Calculated properties

Task: estimate the hybrid DFT (HSE06) result for Ca on Hf's site next to N on O's site in monoclinic HfO2 in P21/c (charge -2, spin 1/2, on the O site with 4 Hf at a mean 2.20 Å, about C1 symmetry, nucleus: O with 2 Hf at 1.96 to 2.04 Å and 1 Ca at 2.21 Å, 2.69 Å from the atom with the most spin).
Answer: net p spin on the atom (in its PAW sphere) 0.021 electrons

Task: estimate the hybrid DFT (HSE06) result for C on Al's site next to Zr on Al's site in α-Al2O3 in R-3c (charge +1, spin 1/2, about C3 symmetry, nucleus: O with 4 Al at 1.84 to 2.00 Å, 3.86 Å from the atom with the most spin, mean of 3 alike) (remark: this charge is never the stable one).
Answer: net p spin on the atom (in its PAW sphere) 0.003 electrons

Task: estimate the hybrid DFT (HSE06) result for the B–B complex (B_Al–B_Al) in wurtzite AlN in P63mc, #186 (charge -1, spin 1/2, about C1 symmetry, nucleus: N with 1 B at 1.58 Å and 3 Al at 1.91 to 1.92 Å, 1.58 Å from the atom with the most spin) (remark: this charge is never the stable one).
Answer: net p spin on the atom (in its PAW sphere) 0.013 electrons

Q: What does hybrid DFT (HSE06) give for vanadium replacing Zr in monoclinic ZrO2 (charge -1, spin 1, about C1 symmetry, nucleus: O with 1 V at 2.13 Å and 3 Zr at 2.13 to 2.24 Å, 2.13 Å from the atom with the most spin)?
A: The net p spin on the atom (in its PAW sphere) is -0.003 electrons.